MnNi3Si8 (Pm-3m)
functional: r2SCAN
mass per unit volume: 4.84 g/cm³
E_compound − E_competing phases: 19 meV per atom
cohesive energy per atom: 4.85 eV/atom
DOS at the Fermi level: 0.29 per eV per atom

Nb5WPb2 (P4mm)
functional: r2SCAN
magnetic moment: 0.00 Bohr magnetons per atom

Ba₃Sc₂O₆ (I4/mmm, No. 139)
functional: r2SCAN
mass per unit volume: 5.38 g/cm³
E_compound − E_competing phases: -11 meV per atom
cohesive energy per atom: 6.16 eV/atom

ZrVCu4 (F-43m)
functional: r2SCAN
mass per unit volume: 7.86 g/cm³
E_compound − E_competing phases: 44 meV per atom
cohesive energy per atom: 4.42 eV/atom
DOS at the Fermi level: 0.48 per eV per atom

YRh₅ (P6/mmm, No. 191), (213̄1) facet
functional: r2SCAN
surface energy σ: 1.99 J m-2

Zn₄Fe₂O₇ (C2/m, No. 12)
functional: r²SCAN+U
maximum magnetic moment on an individual atom: 3.72 Bohr magnetons
μ0M: 0.00 T
energy advantage of parallel spin alignment over the best alternative arrangement: -166 meV per magnetic atom

HfTi₂Ni₂ (C2/m, No. 12)
functional: r2SCAN
volume: 15.5 Å3/atom

TlCu₁₄In₇Ga₆O₂₈ (P3̄, No. 147), (112̄0) facet
functional: r2SCAN
IP: 4.72 eV

KY₂CuSe₄ (Cmcm, No. 63)
functional: r²SCAN+rVV10
shear modulus: 29 GPa
E-modulus: 74 GPa

AgBiS2 (P-3m1)
functional: r²SCAN+rVV10
volume: 23.9 Å3/atom

Be₂Si₂SbAs₃ (C2, No. 5)
functional: r2SCAN
formation energy per atom: -0.19 eV/atom

TaIO₅ (Pm, No. 6)
functional: r2SCAN
magnetic moment: 0.00 Bohr magnetons per atom